DFT results

Crystal, Case, Method, Remark, Result
cleavage of the Ge–Ge bond in the Ge cluster model Ge(GeH₃)(OH)₂-GeH₃ by aqueous OH⁻, "4 further explicit waters, etchant at 1 mol/L, associative path", LC-ωPBE-D3(BJ)/SMD//B3LYP-D4, this method missed its lab check, "Gibbs free energy of the reactant complex relative to the separated reactants at 25 °C 5.1 kJ mol⁻¹; Gibbs free energy of the first transition state (Ge-O bond formation and H transfer) relative to the separated reactants at 25 °C 32.6 kJ mol⁻¹; ΔG of the first intermediate (adduct) vs. separated reactants at 25 °C 32.5 kJ mol⁻¹; Gibbs free energy ΔG at 25 °C of the second transition state, in which the Ge–Ge bond breaks, referenced to infinitely separated reactants 75.7 kJ mol⁻¹; free energy of intermediate 2, with the bond cleaved and a new group on the centre, relative to the isolated reactants at 25 °C 64.3 kJ mol⁻¹; relative Gibbs energy of the third transition state (hydrogen transfer, 25 °C, separated reactants = 0) 78.6 kJ mol⁻¹"
the aqueous cleavage of the Hf-O bond of Hf(OH)3-OHf(OH)3 (a cluster model of HfO2) by H3PO4, "2 further explicit waters, etchant at 1 mol/L, a path on which the metal first binds the new group", r2SCAN-D4/SMD//B3LYP-D4, "this method missed its lab check; includes the metal's uptake of water; the metal may hold too few waters; forms with a further bridge, which can be much lower, were left out", "Gibbs free energy of the reactant complex relative to the separated reactants at 25 °C -81.8 kJ mol⁻¹; free energy of the Hf–O bond-forming transition state TS1 relative to the isolated reactants at 25 °C -68.5 kJ mol⁻¹; free-energy difference at 25 °C (first intermediate, with the bond intact and a non-water entering group attached to the metal, minus separated reactants) -80.7 kJ mol⁻¹; second-intermediate free energy referenced to the free reactants (bond not yet broken, entering group other than water bonded to the metal, 25 °C) -127.4 kJ mol⁻¹; relative Gibbs energy of the third transition state (hydrogen transfer, 25 °C, separated reactants = 0) -115.4 kJ mol⁻¹; free energy of intermediate 3 with respect to the isolated reactants at 25 °C (bond not yet cleaved, metal bearing a new group other than water) -126.7 kJ mol⁻¹"
the aqueous cleavage of the Si-Si bond of SiH(SiH3)2-SiH3 (a cluster model of silicon) by OH⁻, "4 further explicit waters, etchant at 1 mol/L, associative path", LC-ωPBE-D3(BJ)/SMD//B3LYP-D4, this method missed its lab check, "Gibbs free energy of the reactant complex relative to the separated reactants at 25 °C 29.6 kJ mol⁻¹; free energy of the Si–O bond-forming transition state TS1 relative to the isolated reactants at 25 °C 53.3 kJ mol⁻¹; ΔG of the first intermediate (adduct) vs. separated reactants at 25 °C 45.8 kJ mol⁻¹; Gibbs free energy ΔG at 25 °C of the second transition state, in which the Si–Si bond breaks, referenced to infinitely separated reactants 75.6 kJ mol⁻¹; free energy of intermediate 2, with the bond cleaved and a new group on the centre, relative to the isolated reactants at 25 °C 67.1 kJ mol⁻¹; relative Gibbs energy of the third transition state (hydrogen transfer, 25 °C, separated reactants = 0) 64.7 kJ mol⁻¹"
Si–H bond oxidation in SiH(OH)₂-H by aqueous HO₂⁻, "3 further explicit waters, etchant at 1 mol/L, multistep oxidation", PBE0-D3(BJ)/SMD//B3LYP-D4, this method missed its lab check, "Gibbs free energy of the reactant complex relative to the separated reactants at 25 °C -16.5 kJ mol⁻¹; free energy of the Si–O bond-forming transition state TS1 relative to the isolated reactants at 25 °C 22.9 kJ mol⁻¹; Gibbs free energy of the intermediate (adduct) relative to the separated reactants at 25 °C 1.0 kJ mol⁻¹; Gibbs free energy change from the separate reactants to transition state 2 (O–H bond formation, Si–H and O–O bond rupture, H transfer) at 25 °C 38.2 kJ mol⁻¹; Gibbs free energy of the product complex relative to the separated reactants at 25 °C -448.3 kJ mol⁻¹"
oxidation of the Si–Ge bond in the SiGe cluster model Si(OH)₃-Ge(SiH₃)₃ by HO₂⁻ in water, "3 further explicit waters, etchant at 1 mol/L, multistep oxidation", r2SCAN-D4/SMD//B3LYP-D4, this method missed its lab check, "Gibbs free energy of the reactant complex relative to the separated reactants at 25 °C -7.2 kJ mol⁻¹; free energy of the Si–O bond-forming transition state TS1 relative to the isolated reactants at 25 °C 19.5 kJ mol⁻¹; ΔG of the first intermediate (adduct) vs. separated reactants at 25 °C -6.9 kJ mol⁻¹; ΔG_TS2 relative to the free reactants (Si-Ge breaking, T = 25 °C) -15.8 kJ mol⁻¹; free energy of intermediate 2, with the bond cleaved and a new group on the centre, relative to the isolated reactants at 25 °C -58.0 kJ mol⁻¹; ΔG of TS3 relative to separated reactants (Ge–O formation, O–O scission, 25 °C) -37.6 kJ mol⁻¹"
H₃PO₄-induced splitting of Si(OH)₂F-OSiH₃ (SiO₂ model cluster) at its Si–O bond under aqueous conditions, "2 further explicit waters, etchant at 1 mol/L, associative path", ωB97M-V/SMD//B3LYP-D4, this method missed its lab check, "Gibbs free energy of the reactant complex relative to the separated reactants at 25 °C 12.2 kJ mol⁻¹; free energy of the Si–O bond-forming transition state TS1 relative to the isolated reactants at 25 °C 31.1 kJ mol⁻¹; ΔG of the first intermediate (adduct) vs. separated reactants at 25 °C 18.3 kJ mol⁻¹; ΔG of TS2 vs. separated reactants (H transfer, 25 °C) 55.4 kJ mol⁻¹; ΔG(separated reactants → adduct Int2) at 25 °C 53.6 kJ mol⁻¹; Gibbs free energy of the product complex relative to the separated reactants at 25 °C 30.3 kJ mol⁻¹"
aqueous-phase Ga–N bond scission by HF + H₃O⁺ in the GaN model cluster Ga(NH₂)₂(NH₃)-NHGa(NH₂)₂(NH₃), "3 further explicit waters, etchant at 1 mol/L, its parts already together, a path on which the metal first binds the new group", ωB97M-V/C-PCM//B3LYP-D4, "this method missed its lab check; includes the metal's uptake of water; the metal may hold too few waters; forms with a further bridge, which can be much lower, were left out", "Gibbs free energy of the reactant complex relative to the separated reactants at 25 °C -310.8 kJ mol⁻¹; free energy of the Ga–F bond-forming transition state TS1 relative to the isolated reactants at 25 °C -277.2 kJ mol⁻¹; ΔG(INT) relative to isolated reactants (bond unbroken, new metal-bound group other than H₂O, T = 25 °C) -329.7 kJ mol⁻¹; ΔG_TS2 relative to the free reactants (Ga-N breaking, T = 25 °C) -259.9 kJ mol⁻¹; Gibbs free energy of the product complex relative to the separated reactants at 25 °C -329.5 kJ mol⁻¹"
"breaking of the Si–O bond (SiF₂-O in ring SiF₂O(SiH₂O)₃, cluster model of SiO₂) by H₃PO₄ in aqueous solution", "3 further explicit waters, etchant at 1 mol/L, associative path", LC-ωPBE-D3(BJ)/SMD//B3LYP-D4, this method missed its lab check, Gibbs free energy of the reactant complex relative to the separated reactants at 25 °C 16.6 kJ mol⁻¹; free energy of the Si–O bond-forming transition state TS1 relative to the isolated reactants at 25 °C 20.8 kJ mol⁻¹; ΔG of the first intermediate (adduct) vs. separated reactants at 25 °C 14.0 kJ mol⁻¹; ΔG(separated reactants → adduct Int2) at 25 °C 48.4 kJ mol⁻¹; Gibbs free energy of TS3 (Si-O bond cleavage) relative to the separated reactants at 25 °C 58.3 kJ mol⁻¹; Gibbs free energy of the product complex relative to the separated reactants at 25 °C 32.7 kJ mol⁻¹